{"formula": "aqueous cleavage of the Ge-Ge bond of Ge(OGeH3)2(GeH3)-GeH3 (a cluster model of germanium under its native oxide) by water", "case": "associative pathway in pure water, 3 extra explicit H2O", "xc": "r²SCAN-D4/SMD//B3LYP-D4", "remark": "this method missed its lab check; in ωB97M-V/SMD it lies below a neighboring minimum, so is no barrier from that side", "free energy of activation from the separated reactants to the first transition state at 25 °C (Ge–O bond formation with 2 hydrogen transfers) [kJ/mol]": 81.1, "relative Gibbs energy of the third transition state (hydrogen transfer, 25 °C, separated reactants = 0) [kJ/mol]": 101.4}
{"formula": "the aqueous cleavage of the Hf-O bond of Hf(OH)F2-OHf(OH)3 (a cluster model of HfO2) by HF with H3O⁺", "case": "3 further explicit waters, etchant at 1 mol/L, its parts already together, a path on which the metal first binds the new group", "xc": "ωB97M-V/C-PCM//B3LYP-D4", "remark": "this method missed its lab check; a structure keeps a stray imaginary mode; includes the metal's uptake of water; the metal may hold too few waters; forms with a further bridge, which can be much lower, were left out", "Gibbs energy of activation Δ‡G for TS1 measured from the isolated reactants (formation of the Hf-F bond, 25 °C) [kJ/mol]": -190.6}
{"formula": "Si(OH)F2-CH2SiH3 Si-C bond oxidation by peracetic acid (PAA) in water, cluster model of SiC or SiCO", "case": "with 3 extra water molecules treated explicitly, 1 mol L⁻¹ etchant, oxidation via a multistep mechanism", "xc": "ωB97M-V/C-PCM//B3LYP-D4", "remark": "this method missed its lab check; in ωB97M-V/SMD it lies below a neighboring minimum, so is no barrier from that side", "ΔG_TS1 referenced to the separate reactants (Si–O bond making and H transfer, T = 25 °C) [kJ/mol]": 61.7}
{"formula": "aqueous cleavage of the Si-O bond of Si(SiH3)3-OH (a cluster model of silicon) by acid hydrolysis with H3O⁺", "case": "associative pathway, 3 additional explicit waters, etchant concentration 1 mol/L", "xc": "LC-ωPBE-D3(BJ)/SMD//B3LYP-D4", "remark": "this method missed its lab check; no saddle was found, so a constrained structure stands in for it; in ωB97M-V/SMD it lies below a neighboring minimum, so is no barrier from that side; probably too high, as the hydronium must stay beside the bond", "Gibbs energy of activation Δ‡G for TS1 measured from the isolated reactants (formation of the Si-O bond, 25 °C) [kJ/mol]": 72.7}
{"formula": "aqueous-phase hydrolysis of the Ge-O linkage by water in the Ge(OH)3-OGe(OH)3 cluster representing GeO2", "case": "associative pathway in pure water, 4 extra explicit H2O", "xc": "PBE0-D3(BJ)/SMD//B3LYP-D4", "remark": "this method missed its lab check; in ωB97M-V/SMD it lies below a neighboring minimum, so is no barrier from that side", "Gibbs energy of activation Δ‡G for TS1 measured from the isolated reactants (formation of the Ge-O bond, 25 °C) [kJ/mol]": 22.2, "ΔG(separated reactants → TS2) at 25 °C (H transfer) [kJ/mol]": 35.5, "relative Gibbs energy of the third transition state (hydrogen transfer, 25 °C, separated reactants = 0) [kJ/mol]": 36.7, "ΔG_TS4 relative to the sum of the isolated reactants (Ge-O scission, T = 25 °C) [kJ/mol]": 28.9}
{"formula": "aqueous cleavage of the Zn-O bond of Zn(OH)(H2O)2-OZn(OH)(H2O)2 (a cluster model of an oxide of In, Ga, Zn or Sn, such as IGZO or ITO) by HO2⁻ (keeping its O-O bond)", "case": "3 extra explicit H2O, [etchant] = 1 M, incoming ligand coordinates to the metal first", "xc": "ωB97M-V/SMD//B3LYP-D4", "remark": "this method missed its lab check; in ωB97M-V/SMD it lies below a neighboring minimum, so is no barrier from that side; includes the metal's uptake of water; the metal may hold too few waters; forms with a further bridge, which can be much lower, were left out", "ΔG_TS1 referenced to the separate reactants (Zn–O bond making and H transfer, T = 25 °C) [kJ/mol]": -29.3}
{"formula": "aqueous cleavage of the Si-C bond of SiF3-C≡CH (a cluster model of a low-k film, as made or after a plasma) by water", "case": "associative pathway in pure water, 3 extra explicit H2O", "xc": "LC-ωPBE-D3(BJ)/SMD//B3LYP-D4", "remark": "this method missed its lab check; no saddle was found, so a constrained structure stands in for it; in ωB97M-V/SMD it lies below a neighboring minimum, so is no barrier from that side", "Gibbs energy of activation Δ‡G for TS1 measured from the isolated reactants (formation of the Si-O bond, 25 °C) [kJ/mol]": 18.6}
{"formula": "the aqueous cleavage of the Si-C bond of SiF3-CH2SiH3 (a cluster model of SiC or SiCO) by OH⁻ with N(CH3)4⁺", "case": "3 further explicit waters, etchant at 1 mol/L, its parts already together, associative path", "xc": "PBE0-D3(BJ)/SMD//B3LYP-D4", "remark": "this method missed its lab check; no saddle was found, so a constrained structure stands in for it", "ΔG_TS1 referenced to the separate reactants (Si–O bond making and H transfer, T = 25 °C) [kJ/mol]": 33.7}